According to CCSD(T)//ωB97X-D3(BJ), the gas-phase dissociative electron attachment e⁻ + SiMe2(tBu) → SiMe2⁻ + tBu (remark: not checked against measurements) has a minimum energy thermochemically required for the reaction at 0 K of 1.87 eV.

At the ωB97M-V//ωB97X-D3(BJ) level, the electron-impact fragmentation of SiCl2(C2H4) gas into the anion SiCl2⁻ and the cation C2H4⁺ (remark: not checked against measurements) shows a minimum energy thermochemically required for the reaction at 0 K of 10.05 eV.

According to r2SCAN-D4//ωB97X-D3(BJ), the gas-phase ion-pair formation e⁻ + RhCp(CO)(NCMe) → Rh(CO)(NCMe)⁺ + Cp⁻ + e⁻ (NCMe: acetonitrile) (remark: not checked against measurements; a ground state's spin is unsure) has a minimum energy thermochemically required for the reaction at 0 K of 8.17 eV.

According to ωB97M-V//ωB97X-D3(BJ), the process e⁻ + MoCl2(CO)3 → MoCl2(CO)2⁻ + CO (DEA, gas phase) (remark: not checked against measurements; a ground state's spin is unsure) has a minimum energy thermochemically required for the reaction at 0 K of -1.97 eV.